First-principles data

Calculations on langasite (P3) with DFT-r2SCAN yield a vibrational Helmholtz free energy at 50 K of 68 meV atom⁻¹, a vibrational Helmholtz free energy at 100 K of 66 meV atom⁻¹, a vibrational Helmholtz free energy at 200 K of 55 meV atom⁻¹, a vibrational Helmholtz free energy at 298 K of 37 meV atom⁻¹, a vibrational Helmholtz free energy at 600 K of -53 meV atom⁻¹ and a vibrational Helmholtz free energy at 1000 K of -228 meV atom⁻¹.
With DFT-r2SCAN, we obtain for PrPS (Pnma) a vibrational Helmholtz free energy at 50 K of 38 meV atom⁻¹, a vibrational Helmholtz free energy at 100 K of 35 meV atom⁻¹, a vibrational Helmholtz free energy at 200 K of 20 meV atom⁻¹, a vibrational Helmholtz free energy at 298 K of -6 meV atom⁻¹, a vibrational Helmholtz free energy at 600 K of -126 meV atom⁻¹ and a vibrational Helmholtz free energy at 1000 K of -344 meV atom⁻¹.
With DFT-r2SCAN, we obtain for Y4RhAl (F-43m) a vibrational Helmholtz free energy at 50 K of 24 meV atom⁻¹, a vibrational Helmholtz free energy at 100 K of 19 meV atom⁻¹, a vibrational Helmholtz free energy at 200 K of -5 meV atom⁻¹, a vibrational Helmholtz free energy at 298 K of -39 meV atom⁻¹, a vibrational Helmholtz free energy at 600 K of -190 meV atom⁻¹ and a vibrational Helmholtz free energy at 1000 K of -449 meV atom⁻¹.
Calculations on Ba2LaMoO6 (P21/c) with r2SCAN+U yield a vibrational Helmholtz free energy at 50 K of 48 meV atom⁻¹, a vibrational Helmholtz free energy at 100 K of 44 meV atom⁻¹, a vibrational Helmholtz free energy at 200 K of 29 meV atom⁻¹, a vibrational Helmholtz free energy at 298 K of 4 meV atom⁻¹, a vibrational Helmholtz free energy at 600 K of -111 meV atom⁻¹ and a vibrational Helmholtz free energy at 1000 K of -320 meV atom⁻¹.